Calculated properties

Calculations on the aqueous equilibrium [Pd(OH)(H2O)3]⁺ ⇌ [Pd(OH)2(H2O)2] + H⁺ with r2SCAN-D4/SMD//B3LYP-D4 with no outer waters and a literature proton hydration energy (remark: the same calculation in ωB97M-V/SMD missed its lab check; the method's mean absolute error on like measurements is 4.0 log units) yield an acid ionization constant (pK_a) at 25 °C of 2.8. Calculations on the aqueous equilibrium H2O2 ⇌ HO2⁻ + H⁺ (ligand, in any protonation state: peroxide) with ωB97M-V/SMD//B3LYP-D4 with no outer waters and a literature proton hydration energy (remark: this method missed its lab check; the method's mean absolute error on like measurements is 3.0 log units) yield an acid ionization constant (pK_a) at 25 °C of 17.0 and a ΔrG° at 25 °C of 96.8 kJ mol⁻¹. Calculations on the deprotonation of [CoCl(H₂O)₅]²⁺ in water to give [CoCl(OH)(H₂O)₄]⁺ and H⁺ with ωB97M-V/SMD//B3LYP-D4 with 12 explicit outer waters (remark: this method missed its lab check; the method's mean absolute error on like measurements is 1.6 log units; a species may have a lower form) yield an acid ionization constant (pK_a) at 25 °C of 4.3 and a ΔrG° at 25 °C of 24.5 kJ mol⁻¹. With ωB97M-V/SMD//B3LYP-D4 with 12 explicit outer waters, we obtain for the dissociation of [Ir(OH)₂(H₂O)₄]⁺ into [Ir(OH)₃(H₂O)₃] and H⁺ in aqueous solution (remark: this method missed its lab check; the method's mean absolute error on like measurements is 1.6 log units) an acid ionization constant (pK_a) at 25 °C of 5.4 and a ΔrG° at 25 °C of 30.6 kJ mol⁻¹. Calculations on the deprotonation of aqueous [VO₂Cl(H₂O)₃] to give [VO₂Cl(OH)]⁻, 2 H₂O and H⁺ with DLPNO-CCSD(T)/CBS//B3LYP-D4 plus ωB97M-V/SMD solvation with no outer waters and a literature proton hydration energy (remark: the same calculation in ωB97M-V/SMD missed its lab check; the method's mean absolute error on like measurements is 4.4 log units; a large T1 diagnostic) yield an acid ionization constant (pK_a) at 25 °C of -2.6. Calculations on the acid dissociation C₄H₁₄N₃⁺ ⇌ C₄H₁₃N₃ + H⁺ in water (ligand, in any protonation state: diethylenetriamine) with r2SCAN-D4/SMD//B3LYP-D4 with 12 explicit outer waters (remark: the method's mean absolute error on like measurements is 2.0 log units) yield an acid ionization constant (pK_a) at 25 °C of 7.5. With PBE0-D3(BJ)/SMD//B3LYP-D4 with no outer waters and a literature proton hydration energy, we obtain for the deprotonation of [Fe(C₄H₅O₆)(H₂O)₄]²⁺ in water to give [Fe(C₄H₄O₆)(H₂O)₄]⁺ and H⁺ (ligand, in any protonation state: L-tartrate) (remark: the same calculation in ωB97M-V/SMD missed its lab check; the method's mean absolute error on like measurements is 4.1 log units) an acid ionization constant (pK_a) at 25 °C of -5.6. Calculations on the aqueous equilibrium [FeCl3(H2O)3]⁻ ⇌ [FeCl3(OH)]²⁻ + 2 H2O + H⁺ with PBE0-D3(BJ)/SMD//B3LYP-D4 with 12 explicit outer waters (remark: the same calculation in ωB97M-V/SMD missed its lab check; the method's mean absolute error on like measurements is 2.2 log units) yield an acid ionization constant (pK_a) at 25 °C of 8.0. Calculations on the aqueous-phase deprotonation step [PtCl(OH)₃(H₂O)₂] → [PtCl(OH)₄(H₂O)]⁻ + H⁺ with ωB97M-V/SMD//B3LYP-D4 with 12 explicit outer waters plus a DLPNO-CCSD(T) correction found without them (remark: the same calculation in ωB97M-V/SMD missed its lab check; the method's mean absolute error on like measurements is 1.9 log units) yield an acid ionization constant (pK_a) at 25 °C of 6.5. With ωB97M-V/SMD//B3LYP-D4 with 12 explicit outer waters plus a DLPNO-CCSD(T) correction found without them, we obtain for the aqueous equilibrium [In(SO4)(H2O)5]⁺ ⇌ [In(SO4)(OH)(H2O)4] + H⁺ (ligand, in any protonation state: sulfate) (remark: the same calculation in ωB97M-V/SMD missed its lab check; the method's mean absolute error on like measurements is 1.9 log units) an acid ionization constant (pK_a) at 25 °C of 5.5. Calculations on the acid–base equilibrium C₃H₆NO₃⁻ ⇌ H⁺ + C₃H₅NO₃²⁻ in aqueous medium (ligand, in any protonation state: L-serinate) with ωB97M-V/SMD//B3LYP-D4 with 12 explicit outer waters (remark: the method's mean absolute error on like measurements is 1.1 log units) yield an acid ionization constant (pK_a) at 25 °C of 15.4 and a ΔrG° at 25 °C of 87.8 kJ mol⁻¹. Calculations on the acid-base equilibrium Ag(C₆H₅N₃)(H₂O)₃⁺ = Ag(C₆H₄N₃)(H₂O)⁰ + 2 H₂O + H⁺ in aqueous medium (ligand, in any protonation state: benzotriazole) with ωB97M-V/SMD//B3LYP-D4 with 12 explicit outer waters (remark: this method missed its lab check; the method's mean absolute error on like measurements is 1.6 log units) yield an acid ionization constant (pK_a) at 25 °C of 5.8 and a ΔrG° at 25 °C of 33.0 kJ mol⁻¹.